DFT results

- strontium titanium oxide (R-3c), Li_Sr defect: DD-RSH-CAM (remark: By its imaginary polar vibration the perfect crystal would distort at 0 K, and these numbers are for the undistorted form) transition level above valence band (+1/-1) 1.14 eV, transition level below conduction band (+1/-1) 3.19 eV
- K2MgH4 (I4/mmm), H vacancy, site 4e at 0 0 0.15: DD-RSH-CAM transition level above valence band (+1/0) 3.71 eV, transition level below conduction band (+1/0) 2.40 eV, transition level above valence band (0/-1) 5.11 eV, transition level below conduction band (0/-1) 1.00 eV
- LiPrO2 (P21/c), H_i defect: HSE06 hybrid DFT (remark: 4f levels left out) transition level above valence band (+1/-1) 3.28 eV, transition level below conduction band (+1/-1) 1.68 eV
- perovskite barium tin oxide, Cl_O defect: r2SCAN with HSE06 band edges (remark: further charges may be stable) transition level above valence band (+1/0) 2.50 eV, transition level below conduction band (+1/0) 0.01 eV
- MgCd3Se4 (P-43m), Se on Cd's site: HSE06 hybrid DFT transition level above valence band (+2/+1) 0.31 eV, transition level below conduction band (+2/+1) 1.73 eV, transition level above valence band (+1/0) 0.63 eV, transition level below conduction band (+1/0) 1.41 eV, transition level above valence band (0/-1) 1.89 eV, transition level below conduction band (0/-1) 0.14 eV
- cubic trizirconium tetranitride, Si_N defect: r2SCAN with HSE06 band edges (remark: further charges may be stable) transition level above valence band (+3/+1) 1.05 eV, transition level below conduction band (+3/+1) 0.51 eV, transition level above valence band (+1/-1) 1.35 eV, transition level below conduction band (+1/-1) 0.21 eV
- CaAlO(BO3) (Ccc2), Al_B defect: DD-RSH-CAM (remark: further charges may be stable) transition level above valence band (+2/0) 2.41 eV, transition level below conduction band (+2/0) 6.82 eV, transition level above valence band (0/-1) 8.33 eV, transition level below conduction band (0/-1) 0.91 eV, transition level above valence band (-1/-2) 8.77 eV, transition level below conduction band (-1/-2) 0.47 eV
- Cu2CdSiSe2S2 (C2), N on S's site: r2SCAN with HSE06 band edges (remark: further charges may be stable) transition level above valence band (0/-1) 0.57 eV, transition level below conduction band (0/-1) 1.29 eV